First-principles data

compound  space group  method  modulus of rigidity (G) [GPa]  modulus of elasticity [GPa]
trigonal NiSnCl6 (nickel chlorostannate)  P-31c  r2SCAN+rVV10  12  31
TaMo2  I4/mmm  r2SCAN+rVV10  119  309
double perovskite Ba2YMoO6  -  DFT (r2SCAN)  72  186
orthorhombic Ti4CuO2  Cmcm  DFT (r2SCAN)  96  247
Sr24Hf5SnO36  P-3  DFT (r2SCAN)  52  132
monoclinic Cd2Sn2Sb3P  C2  r2SCAN+rVV10  22  58
Fe2Co2Al7  C2/m  DFT (r2SCAN)  91  223
trigonal Sr5Nb4O15  P-3c1  DFT (r2SCAN)  66  171
orthorhombic ErMn2O5  Pbam  r2SCAN+U  94  239
ZrTi3  P63/mmc  DFT (r2SCAN)  45  119
CaPtF6  R-3  r2SCAN+rVV10  15  38
rhombohedral CrGeO2  R-3m  DFT (r2SCAN)  73  189
NbRhGe  Pnma  DFT (r2SCAN)  99  258
orthorhombic GdCoGe2  Cmcm  DFT (r2SCAN)  49  128
rhombohedral Hf2Zr2N3  R-3m  DFT (r2SCAN)  141  351
BaRh3Ga2  P6/mmm  DFT (r2SCAN)  61  159